{"formula": "monoclinic Ag8Mg3", "sg": "C2/m", "xc": "r2SCAN", "cell volume per atom [Å³ per atom]": 17}
{"formula": "tetragonal OsPtSb2Zr2", "sg": "I-42d", "case": "121Sb Mössbauer spectrum", "xc": "r2SCAN", "isomeric shift of Sb referred to InSb [mm/s]": 2.51, "e²qQ for Sb [mm/s]": 3.31, "antimony electric field gradient (Vzz) [×10²¹ V/m²]": -7.55, "asymmetry parameter of the electric field gradient at Sb": 0.82}
{"formula": "monoclinic Au3GaSn", "sg": "P2_1/m", "xc": "r2SCAN", "unscreened Drude plasma energy [eV]": 5.93, "smallest principal Drude plasma energy ħω_p [eV]": 4.97, "position of the lowest plasmon resonance [eV]": 11.67, "Q_LSP (−ε′/ε″) at 633 nm": 0.79, "solar absorptivity of the opaque material [%]": 27, "visible transmittance T_vis at a film thickness of 10 nm [%]": 22}
{"formula": "monoclinic GeKRbSSe2", "sg": "C2/m", "xc": "HSE06", "calculated band gap Eg [eV]": 2.4}
{"formula": "tetragonal IrMnO6Sr2", "sg": "I4/m", "xc": "r2SCAN+U", "shear modulus μ [GPa]": 65.9, "Young's modulus (Y) [GPa]": 172, "Poisson's coefficient ν": 0.31, "theoretical density [g/cm³]": 7.08, "modulus of hydrostatic compression [GPa]": 150, "A^U": 0.20}
{"formula": "orthorhombic Au3Eu", "sg": "Cmcm", "xc": "r2SCAN", "cell volume per atom [Å³ per atom]": 22}
{"formula": "C11H11N3O2", "sg": "Cc", "xc": "HSE06", "calculated Eg (direct) [eV]": 4.07, "bandgap calculated with spin–orbit coupling (SOC) [eV]": 3.96}
{"formula": "orthorhombic LaPS", "sg": "Pnma", "xc": "HSE06", "calculated band gap Eg [eV]": 0.7}
{"formula": "monoclinic I4OTaTl", "sg": "C2", "xc": "r2SCAN+rVV10", "2p orbital population per O atom (occupied states)": 4.8, "oxygen 2p band centre (filled states only, valence band top at zero) [eV]": -4.26, "5p orbital population per I atom (occupied states)": 5.2, "iodine 5p band centre (filled states only, valence band top at zero) [eV]": -1.95}
{"formula": "rhombohedral Ge3SSc8Se4", "sg": "R-3m", "xc": "r2SCAN", "worst-axis resistivity scaling figure of merit ρ0 × λ [×10⁻¹⁶ Ω m²]": 25.7}
{"formula": "monoclinic GaLa8Zn2", "sg": "C2/m", "xc": "r2SCAN", "4s orbital population per Ga atom (occupied states)": 1.3, "EF-referenced center of mass of the occupied Ga 4s partial DOS [eV]": -5.81, "4p orbital population per Ga atom (occupied states)": 2.1, "EF-referenced center of mass of the occupied Ga 4p partial DOS [eV]": -1.31}
{"formula": "hexagonal MoTe8W3", "sg": "P-6m2", "xc": "r2SCAN", "r2SCAN-calculated gap in the absence of spin-orbit effects [eV]": 0.93}
{"formula": "orthorhombic AsSc2Se", "sg": "Pmmn", "xc": "r2SCAN", "Re εr at 633 nm wavelength": 6.0, "imaginary part of the dielectric constant at a wavelength of 633 nm": 4.8}
{"formula": "triclinic C10H10CaO8S2", "sg": "P-1", "xc": "r2SCAN+rVV10", "stiffness matrix element C24 [GPa]": 1.8, "stiffness matrix element C25 [GPa]": 2.4, "stiffness matrix element C26 [GPa]": -2.1, "stiffness matrix element C34 [GPa]": 11.8, "stiffness matrix element C35 [GPa]": 0.3, "stiffness matrix element C36 [GPa]": -4.2}
{"formula": "monoclinic Ba2O6SrW", "sg": "P2_1/c", "xc": "r2SCAN", "distance between the nearest tungsten and oxygen atoms [angstrom]": 1.93, "distance between the nearest strontium and oxygen atoms [angstrom]": 2.43, "distance between the nearest barium and oxygen atoms [angstrom]": 2.69}
{"formula": "orthorhombic Cu3Hf2Sc3", "sg": "Immm", "xc": "r2SCAN", "spectral extent of optical hyperbolicity [eV]": 0.00, "absorptive part ε2 of the interband dielectric function averaged from 800 to 2500 nm": 35}
{"formula": "monoclinic Ag2FeLa8", "sg": "C2/m", "xc": "r2SCAN", "avg. Bader vol. (La) [Å³]": 30.4, "avg. Bader vol. (Fe) [Å³]": 31.7, "avg. Bader vol. (Ag) [Å³]": 34.1}
{"formula": "orthorhombic In2NpO8Tl", "sg": "Cmmm", "xc": "HSE06", "calculated band gap Eg [eV]": 2.6}
{"formula": "CrN", "sg": "I4/m", "xc": "r2SCAN", "chromium electric field gradient (Vzz) [×10²¹ V/m²]": -0.87, "asymmetry parameter of the electric field gradient at Cr": 0.32, "absolute value of the nuclear quadrupole coupling constant of chromium [MHz]": 3.16, "frequency of the uppermost Cr NQR line [MHz]": 1.61, "nitrogen electric field gradient (Vzz) [×10²¹ V/m²]": 1.01, "asymmetry parameter of the electric field gradient at N": 0.76}
{"formula": "Gd2Ge2O7", "sg": "P1", "xc": "r2SCAN", "stiffness matrix element C24 [GPa]": -2.0, "stiffness matrix element C25 [GPa]": -0.2, "stiffness matrix element C26 [GPa]": -4.3, "stiffness matrix element C34 [GPa]": -0.4, "stiffness matrix element C35 [GPa]": -1.8, "stiffness matrix element C36 [GPa]": 9.9}
{"formula": "tetragonal Bi2O6Ra3", "sg": "I4/mmm", "xc": "r2SCAN shifted to the HSE06 gap", "long-wavelength limit of the optical refractive index n∞": 2.33, "optical permittivity ε_opt": 5.45, "refractive index at 589 nm": 2.55, "optical anisotropy Δn in the long-wavelength limit": 0.128, "Δn at 589 nm": 0.310, "photon energy hν at the 1 per micron onset of direct absorption [eV]": 1.87}
{"formula": "Ag4HfSe4", "sg": "I-42m", "xc": "r2SCAN+rVV10", "4d orbital population per Ag atom (occupied states)": 9.8, "silver 4d band centre (filled states only, valence band top at zero) [eV]": -3.52, "5d orbital population per Hf atom (occupied states)": 3.0, "4p orbital population per Se atom (occupied states)": 4.7, "selenium 4p band centre (filled states only, valence band top at zero) [eV]": -2.83}
{"formula": "rhombohedral B3O9Sr3V", "sg": "R-3", "xc": "r2SCAN+U", "mean-field transition temperature TMF [K]": 6.4, "Weiss temperature θW [K]": 6.4, "magnon bandwidth [meV]": 3.3, "spin wave stiffness D [meV Å²]": 0.72, "magnetic exchange stiffness (Aex) [pJ/m]": 0.00}
{"formula": "Fe2WSi", "sg": "P4/mmm", "xc": "r2SCAN", "unscreened Drude plasma energy [eV]": 3.72, "smallest principal Drude plasma energy ħω_p [eV]": 2.87, "position of the lowest plasmon resonance [eV]": 22.52, "solar absorptivity of the opaque material [%]": 43, "visible transmittance T_vis at a film thickness of 10 nm [%]": 19, "spectral extent of optical hyperbolicity [eV]": 0.00}
{"formula": "monoclinic FeMnNiS3", "sg": "P2_1/m", "xc": "r2SCAN+rVV10", "distance between the nearest iron and sulfur atoms [angstrom]": 2.19, "distance between the nearest nickel and sulfur atoms [angstrom]": 2.24, "distance between the nearest manganese and sulfur atoms [angstrom]": 2.42}
{"formula": "pyrochlore dysprosium titanate", "xc": "r2SCAN", "avg. Bader vol. (Dy) [Å³]": 13.1, "avg. Bader vol. (Ti) [Å³]": 6.8, "avg. Bader vol. (O) [Å³]": 12.6}
{"formula": "monoclinic BeK2O2", "sg": "P2_1/c", "xc": "HSE06", "calculated Eg (direct) [eV]": 4.78, "bandgap calculated with spin–orbit coupling (SOC) [eV]": 4.64}
{"formula": "CaRuAl4", "sg": "Pmma", "case": "99Ru Mössbauer spectrum", "xc": "r2SCAN", "isomer shift at Ru nuclei with respect to a metallic Ru absorber [mm/s]": -0.18, "e²qQ for Ru [mm/s]": 0.03}
{"formula": "tetragonal MgZn3Zr2", "sg": "P4/mmm", "xc": "r2SCAN", "perceptual lightness L*": 76, "CIELAB red-green coordinate a*": 1, "yellowness (b*)": -1, "chroma (C*ab)": 2}
{"formula": "hexagonal RhSiTi", "sg": "P-62m", "xc": "r2SCAN", "bulk modulus B0 [GPa]": 205}
{"formula": "monoclinic C8H7NO4", "sg": "P2_1/c", "xc": "r2SCAN+rVV10", "2p orbital population per N atom (occupied states)": 2.0, "nitrogen 2p band centre (filled states only, valence band top at zero) [eV]": -7.17}
{"formula": "orthorhombic CsPrTe3Zn", "sg": "Cmcm", "xc": "r2SCAN+rVV10", "stiffness matrix element C44 [GPa]": 3.9, "stiffness matrix element C55 [GPa]": 16.5, "stiffness matrix element C66 [GPa]": 15.6}